r²SCAN+rVV10 gives IrNd₂La [No. 62] a mass per unit volume of 8.58 g/cm3, an E_compound − E_competing phases of -1 meV per atom and a density of states at the Fermi level of 0.97 per eV per atom.

the study of a defect (r²SCAN, against HSE06's band edges) gives the Sr_In defect in orthorhombic InAgS₂ a defect formation energy at mid-gap under the most favorable growth conditions of 1.33 eV.

r²SCAN predicts that TaS₅ [No. 11] has a mass per unit volume of 4.21 g/cm3, an E_compound − E_competing phases of 100 meV per atom, a cohesive energy Ec of 4.32 eV atom⁻¹ and a density of states at the Fermi level of 0.27 per eV per atom.

optB88-vdW gives CuTl₂KO₂ [No. 58] a mass per unit volume of 6.56 g/cm3 and an E_compound − E_competing phases of 37 meV per atom.

r²SCAN predicts that SmGeO [No. 166] has a mean atomic volume of 18.9 Å³ per atom.

r²SCAN gives Sn₃In₂S₇ [No. 11] a heat of formation of -0.56 eV atom⁻¹.

r²SCAN gives Ta5Ge3B [P63/mcm] a shear modulus of 123 GPa and a Young's modulus of elasticity of 311 GPa.

r²SCAN gives the (110) surface of TiCu₃Se₄ [No. 215] a workfunction of 5.76 eV.